Measurements on ZnF2 (P42/mnm) find a formation enthalpy of -179 kcal/mol.
Q: What does r²SCAN+rVV10//rev-vdW-DF2 give for rutile zinc fluoride (space group P4₂/mnm) (remark: not checked against measurements)?
A: The enthalpy of formation is -2.62 eV per atom.

When WSi2 (I4/mmm) is measured, the formation enthalpy is -91.8 kJ/mol, or -0.317 eV/atom.
Q: What does DFT-r2SCAN give for WSi2 (space group I4/mmm)?
A: The enthalpy of formation is -0.31 eV per atom.

Experiment gives NiAl (Pm-3m) a formation enthalpy of -118.5 kJ/mol (β).
Task: estimate the rev-vdW-DF2 in VASP result for CsCl-type nickel monoaluminide.
Answer: enthalpy of formation -0.66 eV per atom

When WC (P-6m2) is measured, the formation enthalpy is -38.1 kJ/mol (hexagonal, 298 K, error above 10%).
Task: estimate the optB88-vdW//rev-vdW-DF2 result for hexagonal tungsten carbide (remark: not checked against measurements).
Answer: enthalpy of formation -0.19 eV per atom

Task: estimate the r²SCAN+rVV10//rev-vdW-DF2 result for CuP2 (space group P21/c) (remark: not checked against measurements).
Answer: enthalpy of formation (from solid Cu and black phosphorus) -0.17 eV per atom

Experimentally, TiSi (Pnma) has a formation enthalpy of -39.2 kcal/mol (orthorhombic).
Q: What does optB88-vdW//rev-vdW-DF2 give for FeB-type TiSi (space group Pnma)?
A: The enthalpy of formation is -0.70 eV per atom.

Task: estimate the RPBE//rev-vdW-DF2 result for hexagonal Ni₅P₂ (space group P6₃cm) (remark: not checked against measurements; has imaginary modes).
Answer: enthalpy of formation (from solid Ni and black phosphorus) -0.44 eV per atom

Task: estimate the rev-vdW-DF2 result for triclinic VCl₅ (vanadium pentachloride) (space group P-1) (remark: not checked against measurements; has imaginary modes).
Answer: enthalpy of formation -1.17 eV per atom

Task: estimate the rev-vdW-DF2 result for tetragonal Pd₈Al₂₁ (space group I4₁/a) (remark: counts from a falsely ferromagnetic state of an element).
Answer: enthalpy of formation -0.56 eV per atom

As measured, CoSi (P213) has a formation enthalpy of -100.5 kJ/mol (cubic).
Task: estimate the RPBE//rev-vdW-DF2 result for ε-cobalt monosilicide.
Answer: enthalpy of formation -0.55 eV per atom

Q: What does PBEsol on r²SCAN geometries give for hexagonal V₂AlC (vanadium aluminum carbide) (space group P6₃/mmc)?
A: The enthalpy of formation (against diamond) is -0.58 eV per atom.

Q: What does optB88-vdW//rev-vdW-DF2 give for Nb2P5 (space group Pnma) (remark: not checked against measurements)?
A: The enthalpy of formation (from solid Nb and black phosphorus) is -0.59 eV per atom.